Calculated properties

Task: estimate the PET-OMat-S (machine-learned potential) result for AuZn5 (space group P-62m).
Answer: C44 33.42 GPa and Poisson's ratio (Hill) 0.362

Task: estimate the r2SCAN+rVV10 result for a tantalum substitutional on copper in wurtz-stannite Cu2CdSiS4 (1 in 8) (remark: doubtful: it includes the strain energy of another functional's geometry).
Answer: energy of substitution 3.8 eV